1. cyclo[CH(SiH2)CHCHCHCH](ads) → cyclo[CH(SiH)CHCHCHCH](ads) + H(ads) over Si-terminated CoSi2 (111): r2SCAN+rVV10//rev-vdW-DF2 (remark: not checked against measurements) reaction energy at infinite separation of the adsorbed species -0.38 eV
2. a-Al2O3 with a surface OH coverage of 7.2 per nm², reaction [C6H6N]* + MoCl5 → Cl* + [C6H6N]MoCl4 at a full inhibitor layer of aniline (bound by aniline + OH* → C6H6N* + H2O; 4.5 per nm²), lateral cell area: 1.11 nm²: HSE06-D3(BJ)//r2SCAN+rVV10 (remark: not checked against measurements; one patch of a glass that a learned potential made; the slab has a lower form) ΔE_rxn (separated reactants → separated products) -0.53 eV
3. CH3CHCCCH2* → CH3CCCCH2* + H* on Ru/Si-terminated RuSi(110) with the CsCl structure: rev-vdW-DF2 (remark: not checked against measurements) reaction energy at infinite separation of the adsorbed species 0.89 eV
4. reaction Ru(cyclo[C(CH(CH3)2)CHCHC(CH2)CHCH])* → Ru* + cyclo[C(CH(CH3)2)CHCHC(CH2)CHCH]* on Ru(0001): optB88-vdW//rev-vdW-DF2 (remark: this method puts whole depositions too far uphill) reaction energy at infinite separation of the adsorbed species -0.39 eV
5. dissociation of adsorbed Si3H8 into SiH3SiHSiH3* and H* on Si-terminated TaSi2(10-12): r2SCAN+rVV10//rev-vdW-DF2 (remark: not checked against measurements; an adsorbate has partly split) reaction energy at infinite separation of the adsorbed species -0.89 eV
6. elementary step CH3OH* → CH3* + OH* on Ni-terminated δ-phase Ni2Si(100) (b < a < c setting): r2SCAN+rVV10//rev-vdW-DF2 (remark: not checked against measurements) reaction energy at infinite separation of the adsorbed species -0.89 eV
7. the reaction HfCl3* → HfCl2* + Cl* on Hf/N-terminated HfN(100): RPBE//rev-vdW-DF2 (remark: this method puts whole depositions too far uphill; the program warned about an electronic state) reaction energy at infinite separation of the adsorbed species -0.29 eV
8. dissociation of adsorbed AlI3 into AlI2* and I* on Al-terminated Al3Ta(110): optB88-vdW//rev-vdW-DF2 (remark: this method puts whole depositions too far uphill) reaction energy at infinite separation of the adsorbed species 0.24 eV
9. reaction Ta((CH3)3CNH)(NH2)* → Ta((CH3)3CNH2)(NH)* on N-terminated ε-TaN(10-11): RPBE//rev-vdW-DF2 (remark: this method puts whole depositions too far uphill) reaction energy at infinite separation of the adsorbed species 0.21 eV
10. a-SiO2 with a surface OH coverage of 4.1 per nm², reaction O-H* + MoCp2H2 → O-MoH(C5H5)2* + H2 (MoCp2H2 = bis(cyclopentadienyl)dihydridomolybdenum) at a full inhibitor layer of (dimethylamino)trimethylsilane (bound by SiMe3(NMe2) + H* → SiC3H9* + C2H7N; 2.8 per nm²), lateral cell area: 1.45 nm²: rev-vdW-DF2//r2SCAN+rVV10 (remark: not checked against measurements; one patch of a glass that a learned potential made; the slab has a lower form) reaction energy with the products still adsorbed, referenced to the separated reactants 1.91 eV, ΔE_rxn (separated reactants → separated products) 1.71 eV
11. a-HfO2 with a surface OH coverage of 6.7 per nm², reaction [C4H10O3P]H* + HfCl4 → [C4H10O3P]HfCl3* + HCl at a full inhibitor layer of butylphosphonic acid (bound by BuPO3H2 + OH* → PC4H10O3* + H2O; 3.3 per nm²), lateral cell area: 1.19 nm²: optB88-vdW//r2SCAN+rVV10 (remark: not checked against measurements; one patch of a glass that a learned potential made; the separated products may be too high) ΔE_rxn (separated reactants → separated products) -0.70 eV
12. Al(CH3)Br* → AlBr* + CH3* on Mo(321): rev-vdW-DF2 (remark: this method puts whole depositions too far uphill) reaction energy at infinite separation of the adsorbed species -0.90 eV
13. fragmentation of surface-bound MoO2(HBr)NBr into surface-bound MoO2NBr and HBr on the (001) face of beta-Mo2N terminated by molybdenum and nitrogen: optB88-vdW//rev-vdW-DF2 (remark: this method puts whole depositions too far uphill) reaction energy at infinite separation of the adsorbed species -0.25 eV
14. (001)-(2×1) surface of Si, clean away from the reaction site, reaction Si2H5* → SiH(SiH3)* + H* (decomposition of an adsorbed fragment; the group's H moves to a surface Si atom that is two bonds from its site, and its Si atom bonds to a surface Si atom that is two bonds from its site) at the two atoms of one dimer (Si-Si2H5 and Si-H), 2.36 nm² slab cell: RPBE//r2SCAN+rVV10 (remark: not checked against measurements; a bare dimer is flat rather than buckled in some state; other bonds change too) reaction energy -0.48 eV
15. a-MoO3 surface (4.1 OH nm⁻²) representing the native oxide of molybdenum, reaction MoCl5 → MoCl4* + Cl* at a full inhibitor layer of butanethiol (bound by BuSH + OH* → C4H9S* + H2O; 4.1 per nm²), lateral cell area: 1.46 nm²: optB88-vdW//r2SCAN+rVV10 (remark: not checked against measurements; a product has no bond to the surface, and might desorb; a surface atom is drawn up, over an unknown barrier; includes a rearrangement of the surface; may be too low, as electrons probably enter the slab's coarsely sampled conduction band; one patch of a glass that a learned potential made; other bonds change too) reaction energy with the products still adsorbed, referenced to the separated reactants -0.88 eV
16. Ir(PF3)2* → Ir(PF3)* + PF3* on Si-terminated IrSi(011) (b < a < c): optB88-vdW//rev-vdW-DF2 (remark: this method puts whole depositions too far uphill) reaction energy at infinite separation of the adsorbed species 0.53 eV
17. β-Si3N4(0001) surface with OH and NH densities of 6.0 and 6.0 nm⁻², respectively, reaction MoF6 → MoF5* + F* (opening one of the surface's Si-N bonds), lateral cell area: 1.50 nm²: HSE06-D3(BJ)//r2SCAN+rVV10 (remark: not checked against measurements; other bonds change too; the slab has a lower form) reaction energy with the products still adsorbed, referenced to the separated reactants 1.01 eV
18. amorphous SiBCN with 8% H (modelled as Si28B24N54C8H10), reaction B-N + H2O → B-OH + H-N of one molecule with one B-N bond, mean over 3 typical bonds: rev-vdW-DF2 on r2SCAN+rVV10 geometries (remark: the same calculation in r2SCAN+rVV10 missed its lab check on reaction energies; the glass is a bond-switching model; this glass's gap and easiest reactions may be those of defects; many such bonds gave no path; at some sites the attacked bond doesn't fully break) reaction energy relative to the gas-phase molecule and the pristine glass (negative = exothermic) -0.21 eV
19. hydrogenated amorphous silicon carbonitride (SiCN:H) with 39% H (modelled as Si36N22C28H54), reaction Si-C + CH3OH → Si-OCH3 + H-C of one molecule with one Si-C bond, at one 1.87 Å bond picked as typical, with the attacked Si bonded to 1 N and 3 C, and the leaving C to 2 H and 2 Si at angles of 105°, 113° and 117° to the bond: rev-vdW-DF2 on r2SCAN+rVV10 geometries (remark: the same calculation in r2SCAN+rVV10 missed its lab check on reaction energies; the glass is a bond-switching model) reaction energy relative to the gas-phase molecule and the pristine glass (negative = exothermic) 0.34 eV
20. dissociation of adsorbed CHC(CF)O into adsorbed CHC(C)O and F on Cu(111): r2SCAN+rVV10//rev-vdW-DF2 (remark: not checked against measurements) reaction energy at infinite separation of the adsorbed species -0.20 eV
21. hydroxylated m-ZrO2(001), OH_br density = 7.5 nm⁻² (br = bridging), reaction O-H* + O-Hf(NMe2)3* → (O)2Hf(NMe2)2* + HNMe2 (later ligand exchange; following O-H* + Hf(NMe2)4 → O-Hf(NMe2)3* + HNMe2; the grafted Hf is bonded to two O and one OH of the surface), 1.07 nm² slab cell: RPBE//r2SCAN+rVV10 (remark: not checked against measurements; other bonds change too) reaction energy to the separated products -0.69 eV, reaction energy with products still adsorbed -0.47 eV, energy required to desorb the gaseous product -0.22 eV
22. cyclo[C(CHC)CHCHCHCH](ads) → cyclo[C(CHC)CCHCHCH](ads) + H(ads) over Al-terminated RuAl (100): r2SCAN+rVV10//rev-vdW-DF2 (remark: not checked against measurements) reaction energy at infinite separation of the adsorbed species 0.62 eV
23. Ir(CH2CHCHCH2)* + O* → Ir* + CH2CHCHCH2O* on Ir(211): r2SCAN+rVV10//rev-vdW-DF2 (remark: this method puts whole depositions too far uphill) reaction energy at infinite separation of the adsorbed species 0.84 eV
24. reaction Ti(N(CH3)2)4* → Ti(CH3NCH2)(N(CH3)2)3* + H* on Al-terminated Al3Ti(110): rev-vdW-DF2 (remark: this method puts whole depositions too far uphill) reaction energy at infinite separation of the adsorbed species 0.13 eV
25. bare W(110) slab, reaction Ru(EtCp)(dmpd) → C14H19Ru* + H* (by C-H scission; Ru(EtCp)(dmpd) = (2,4-dimethylpentadienyl)(ethylcyclopentadienyl)ruthenium), lateral cell area: 1.13 nm²: rev-vdW-DF2//r2SCAN+rVV10 (remark: not checked against measurements) reaction energy with the products still adsorbed, referenced to the separated reactants -5.87 eV
26. dissociation of adsorbed Al(N(CH3)2)(Cp) into adsorbed Al(N(CH3)2) and adsorbed Cp on the Al/Rh-terminated RhAl(110) surface: optB88-vdW//rev-vdW-DF2 (remark: this method puts whole depositions too far uphill) reaction energy at infinite separation of the adsorbed species 0.00 eV
27. SiH3CH3* → CH3* + SiH3* on Si-terminated C54-TiSi2(111): r2SCAN+rVV10//rev-vdW-DF2 (remark: not checked against measurements) reaction energy at infinite separation of the adsorbed species 0.03 eV
28. GaN(11-20) clean surface, reaction Ga(CH3)3(g) → Ga(CH3)2* + CH3* (dissociative adsorption; Ga(CH3)2 goes to the N atom and CH3 to the Ga atom) at two bonded surface atoms (bare Ga and bare N), 1.14 nm² slab cell: RPBE//r2SCAN+rVV10 (remark: not checked against measurements) reaction energy with the separated reactants as the zero of energy, to the product -0.66 eV
29. amorphous Nb2O5 network, reaction Nb-O + H2O → Nb-OH + H-O of one molecule with one Nb-O bond, for one representative 2 Å Nb–O bond, attacked Nb coordinated by 6 O, leaving O by 2 Nb, Nb–O–Nb angle 163°: r2SCAN on r2SCAN+rVV10 geometries (remark: the same calculation in r2SCAN+rVV10 missed its lab check on reaction energies; a learned potential made the glass; other bonds change too; the search is unsure in glasses with a metal; the attacked bond doesn't fully break) reaction energy relative to the gas-phase molecule and the pristine glass (negative = exothermic) 0.42 eV
30. hydroxylated β-Ga2O3(010) surface (5.8 terminal OH nm⁻², 5.8 bridging OH nm⁻²), reaction O-GaMe2* + O3 → O-GaMe(OOOMe)* (oxidant's insertion; following O-H* + GaMe3 → O-GaMe2* + CH4; the grafted Ga is bonded to one O and one OH of the surface), 1.37 nm² slab cell: rev-vdW-DF2//r2SCAN+rVV10 (remark: not checked against measurements) reaction energy with the separated reactants as the zero of energy, to the product -3.19 eV
31. reaction cyclo[C(CH2CH3)CH2CH2CHCH]* → EtCpH* + H* on Rh(211), EtCpH: 1-ethylcyclopentadiene: rev-vdW-DF2 (remark: not checked against measurements) reaction energy at infinite separation of the adsorbed species -0.49 eV
32. the reaction SiCl2N(CH3)2* → SiClN(CH3)2* + Cl* on Si-terminated ZrSi2(021) (axes c < a < b): RPBE//rev-vdW-DF2 (remark: not checked against measurements) reaction energy at infinite separation of the adsorbed species -0.39 eV